{"compound": "Sc5Ni2Bi", "space_group": "I4/mcm", "method": "r2SCAN", "shear modulus G [GPa]": 16, "elastic modulus (E) [GPa]": 44}
{"compound": "orthorhombic Ag2Tl2GeTe4", "space_group": "Fmm2, no. 42", "method": "r2SCAN+rVV10", "shear modulus G [GPa]": 13, "elastic modulus (E) [GPa]": 34}
{"compound": "tetragonal iron trigallide (FeGa3)", "space_group": "P42/mnm, no. 136", "method": "r2SCAN", "shear modulus G [GPa]": 75, "elastic modulus (E) [GPa]": 186}
{"compound": "triclinic nickel(II) metavanadate", "method": "r2SCAN+U+rVV10", "shear modulus G [GPa]": 64, "elastic modulus (E) [GPa]": 162}
{"compound": "orthorhombic VTi3C4", "space_group": "Cmmm, no. 65", "method": "r2SCAN", "shear modulus G [GPa]": 207, "elastic modulus (E) [GPa]": 498}
{"compound": "orthorhombic PdSr", "space_group": "Cmcm, no. 63", "method": "r2SCAN", "shear modulus G [GPa]": 20, "elastic modulus (E) [GPa]": 53}
{"compound": "CuAu-ordered In0.5Ga0.5P", "method": "r2SCAN+rVV10", "shear modulus G [GPa]": 43, "elastic modulus (E) [GPa]": 110}
{"compound": "orthorhombic RuCoSc", "space_group": "Imma, no. 74", "method": "r2SCAN", "shear modulus G [GPa]": 53, "elastic modulus (E) [GPa]": 144}
{"compound": "cubic IrOsZrSc", "space_group": "F-43m, no. 216", "method": "r2SCAN", "shear modulus G [GPa]": 96.9, "elastic modulus (E) [GPa]": 250}
{"compound": "triclinic V4Na3O12", "space_group": "P1, no. 1", "method": "r2SCAN", "shear modulus G [GPa]": 25, "elastic modulus (E) [GPa]": 67}
{"compound": "tetragonal Pa4MnO10", "space_group": "I4/m, no. 87", "method": "r2SCAN+U", "shear modulus G [GPa]": 78, "elastic modulus (E) [GPa]": 206}
{"compound": "TiV6Mo3", "space_group": "P21/m", "method": "r2SCAN", "shear modulus G [GPa]": 53, "elastic modulus (E) [GPa]": 145}